According to DFT-PBEsol, Cd4MgZn3Te8 in I-4m2 has a heat of formation of -0.4 eV atom⁻¹.

At the PET-OMAD-S (machine-learned potential) level, Pb$_2$SSe in P4mm, tetragonal shows a heat of formation of -0.5 eV atom⁻¹.